According to r²SCAN+rVV10, the sodium copper molybdenum oxide Na₂Cu₂MoO₆ [C2] has a max. atomic spin moment m_s of 0.627 μB. At the PBEsol level, SnSi6C7 [R3m] (-2.25% uniaxial strain along [0001], other dimensions held) shows a harmonic average of the effective mass of holes over crystal directions of 0.638 m0, a strain energy E_s of 9.237 meV atom⁻¹ and an applied uniaxial stress (σ > 0 for tension) of -11.93 GPa.